Simulation summary

Calculations on K4Y3US8 (space group #166) with r2SCAN+rVV10 yield an absolute local spin moment on U including SOC of 2.38 μ_B.
Calculations on Pb2Cu(OH)4Cl2 (space group P4mm) with r2SCAN+U+rVV10 yield an absolute local spin moment on Cu including SOC of 0.72 μ_B.
Calculations on Lu2Co2Pb (space group #65) with r2SCAN yield an absolute local spin moment on Co including SOC of 1.58 μ_B.
With r2SCAN, we obtain for LaCoIr2Al4 (space group #166) an absolute local spin moment on Co including SOC of 0.53 μ_B.
Calculations on FePt9Al2 (space group #123) with r2SCAN yield an absolute local spin moment on Fe including SOC of 3.61 μ_B.
Calculations on K2UTiTe4 (space group #10) with r2SCAN+rVV10 yield an absolute local spin moment on U including SOC of 2.35 μ_B, an absolute local spin moment on Ti including SOC of 1.34 μ_B and a net spin magnetic moment including spin–orbit interaction of 3.91 μB per formula unit.
Calculations on V4Pd5Pt4 (space group #87) with r2SCAN yield an absolute local spin moment on V including SOC of 1.48 μ_B.
With r2SCAN, we obtain for Y4FeAu (space group #15) an absolute local spin moment on Y including SOC of 0.26 μ_B and an absolute local spin moment on Fe including SOC of 2.38 μ_B.
Calculations on TiFe2Pt3 (space group #47) with r2SCAN yield an absolute local spin moment on Ti including SOC of 0.53 μ_B, an absolute local spin moment on Fe including SOC of 3.20 μ_B and a net spin magnetic moment including spin–orbit interaction of 6.23 μB per formula unit.
With r2SCAN+U+rVV10, we obtain for PbFe2Cl8 (space group #12) an absolute local spin moment on Fe including SOC of 3.87 μ_B and an absolute local spin moment on Cl including SOC of 0.14 μ_B.
With r2SCAN, we obtain for FeRu2Ir9 (space group #123) an absolute local spin moment on Fe including SOC of 3.25 μ_B.
Calculations on RbPu2S6 (space group #71) with r2SCAN+rVV10 yield an absolute local spin moment on Pu including SOC of 4.19 μ_B and a net spin magnetic moment including spin–orbit interaction of 8.68 μB per formula unit.
Calculations on Y2CoPt3Al4 (space group #115) with r2SCAN yield an absolute local spin moment on Co including SOC of 1.23 μ_B.
Calculations on Rb3NaPu2O9 (space group #164) with r2SCAN yield an absolute local spin moment on Pu including SOC of 1.11 μ_B.
Calculations on CaAcPuO6 (space group #163) with r2SCAN+U yield an absolute local spin moment on Pu including SOC of 1.14 μ_B.
With r2SCAN+U, we obtain for PbScPuO6 (space group P-31c) an absolute local spin moment on Pu including SOC of 1.14 μ_B.
With r2SCAN, we obtain for CeMgTl (space group #189) an absolute local spin moment on Ce including SOC of 1.08 μ_B.
Calculations on Hf3Co8Ga (space group #160) with r2SCAN yield an absolute local spin moment on Hf including SOC of 0.26 μ_B and a net spin magnetic moment including spin–orbit interaction of 9.28 μB per formula unit.
Calculations on RbMnInI4 (space group #11) with r2SCAN+U+rVV10 yield an absolute local spin moment on Mn including SOC of 4.48 μ_B.
With r2SCAN, we obtain for YHfCo10 (space group #47) an absolute local spin moment on Y including SOC of 0.25 μ_B, an absolute local spin moment on Hf including SOC of 0.37 μ_B and a net spin magnetic moment including spin–orbit interaction of 15.17 μB per formula unit.
With r2SCAN, we obtain for Co3Ni2Ir2 (space group #12) an absolute local spin moment on Co including SOC of 2.06 μ_B, an absolute local spin moment on Ni including SOC of 0.82 μ_B, an absolute local spin moment on Ir including SOC of 0.50 μ_B and a net spin magnetic moment including spin–orbit interaction of 8.37 μB per formula unit.
Calculations on ytterbium fluoride selenite (space group #14) with r2SCAN yield an absolute local spin moment on Yb including SOC of 0.87 μ_B and a net spin magnetic moment including spin–orbit interaction of 0.92 μB per formula unit.
Calculations on Ra3Ta2VO9 (space group #164) with r2SCAN+U yield an absolute local spin moment on V including SOC of 2.20 μ_B.
With r2SCAN+U, we obtain for Ca2NiTaO6 (space group #11) an absolute local spin moment on Ni including SOC of 1.27 μ_B and a net spin magnetic moment including spin–orbit interaction of 1.00 μB per formula unit.
With r2SCAN+U+rVV10, we obtain for Na2CuMnI6 (space group #146) an absolute local spin moment on Cu including SOC of 0.16 μ_B, an absolute local spin moment on Mn including SOC of 4.47 μ_B and a net spin magnetic moment including spin–orbit interaction of 4.18 μB per formula unit.
Calculations on Ni2RhPt3 (space group P4/mmm) with r2SCAN yield an absolute local spin moment on Ni including SOC of 0.96 μ_B, an absolute local spin moment on Rh including SOC of 0.99 μ_B, an absolute local spin moment on Pt including SOC of 0.42 μ_B and a net spin magnetic moment including spin–orbit interaction of 3.98 μB per formula unit.
Calculations on Co2IrPt3 (space group Cmmm) with r2SCAN yield an absolute local spin moment on Co including SOC of 2.21 μ_B, an absolute local spin moment on Ir including SOC of 0.56 μ_B, an absolute local spin moment on Pt including SOC of 0.36 μ_B and a net spin magnetic moment including spin–orbit interaction of 5.78 μB per formula unit.
With r2SCAN, we obtain for Ba2PuAmO6 (space group Fm-3m) an absolute local spin moment on Pu including SOC of 3.37 μ_B and an absolute local spin moment on Am including SOC of 4.36 μ_B.
With r2SCAN+rVV10, we obtain for Na2U2HfTe6 (space group #12) an absolute local spin moment on U including SOC of 2.55 μ_B, an absolute local spin moment on Hf including SOC of 0.17 μ_B and a net spin magnetic moment including spin–orbit interaction of 5.78 μB per formula unit.
With r2SCAN+U, we obtain for hexagonal perovskite Ba3NiIr2O9 an absolute local spin moment on Ni including SOC of 1.74 μ_B, an absolute local spin moment on Ir including SOC of 0.76 μ_B, an absolute local spin moment on O including SOC of 0.17 μ_B and a net spin magnetic moment including spin–orbit interaction of 5.67 μB per formula unit.
Calculations on GaUCl5 (space group #15) with r2SCAN+U yield an absolute local spin moment on U including SOC of 1.74 μ_B and a net spin magnetic moment including spin–orbit interaction of 1.88 μB per formula unit.
With r2SCAN+U, we obtain for Cs2BiPuO6 (space group Fm-3m) an absolute local spin moment on Pu including SOC of 1.30 μ_B.